LaNiCu₂ (R3̄m) by PBEsol+DMFT => theoretical band gap 0.00 eV
Ba₂Mg₂P₂O (P6₃/mmc) by N12-SX => theoretical band gap 1.86 eV